Simulation summary

According to r²SCAN+rVV10//rev-vdW-DF2, CH3C(CH3)N adsorbed on Si-terminated Mo3Si(110) (remark: the same calculation in rev-vdW-DF2 missed its lab check) has a formation energy (against CH4(g), NH3(g) and H2(g)) of 2.22 eV.

According to r²SCAN+rVV10, Pca2₁ HfO2 (+3% biaxial strain relative to the polar phase's (011) plane, lowest-energy orientation for this phase) has a mean Bader charge of Hf of 2.73 e and a mean Bader charge of O of -1.37 e.

According to r²SCAN on HSE06 geometries, Sb on N's site in beta-Si3N4 [P63/m] (charge -1, spin 1/2, on the N site with 3 Si at a mean 1.74 Å, about Cs symmetry, nucleus: N with 3 Si at 1.71 to 1.73 Å, 4.51 Å from the atom with the most spin, mean of 2 alike) (remark: this charge is never the stable one; in a test radical the isotropic part was over 25% off the all-electron value) has an isotropic ¹⁴N hyperfine coupling a of 5.41 MHz and an axial ¹⁴N hyperfine coupling b (A∥ = a + 2b) of 0.33 MHz.

According to PBE0-D3(BJ)//ωB97X-D3(BJ), the gas-phase dissociative electron attachment e⁻ + SiMeF → SiF + CH3⁻ (remark: not checked against measurements) has a thermochemical threshold energy at 0 K of 3.20 eV.

According to BEEF-vdW on rescaled rev-vdW-DF2 geometries, the Si-terminated C54 TiSi2(111) slab with H substituted at one Si site 0.6 Å below the surface (axes a < b < c, H sits at the side of the vacancy, whose formation is included) (remark: the same calculation in rev-vdW-DF2 missed its lab check on pure metals; the clean surface is partly reconstructed) has a substitution energy (H taken from gaseous ½ H2, Si returned to solid Si) of 0.91 eV and a segregation energy (from the like site 4.4 Å deep, negative if this site is favored) of -1.18 eV.

According to PBE0-D3(BJ)//ωB97X-D3(BJ), gaseous SiHMeCl2 (name: dichloro(methyl)silane) (remark: not checked against measurements) has a vertical ionization energy of 10.86 eV and an adiabatic ionization energy of 10.41 eV.

At the DFT-HSE06 level, Ta_Mo–V_Se complex in free-standing monolayer 2H-MoSe2 (remark: depends on the cell's size; the carrier is lower when delocalised; such values missed their lab check) shows a transition level above valence band (+1/0) of -0.30 eV, a transition level below conduction band (+1/0) of 2.28 eV and a transition level relative to the vacuum level (+1/0) of -6.02 eV.

According to r²SCAN+rVV10 on rescaled rev-vdW-DF2 geometries, subsurface Cl interstitial at the Si-terminated NiSi2(111) surface (energetically most favourable site up to 2.58 Å into the slab, at 2.0 Cl atoms per square nanometre) (remark: the same calculation in rev-vdW-DF2 missed its lab check on pure metals; a host atom moved far off its site; metastable, as a structure with a displaced host atom lies over 1 eV lower) has an absorption energy (Cl taken from gaseous HCl minus ½ H2, negative if exothermic) of 5.25 eV and an energy relative to Cl on the surface of 6.65 eV.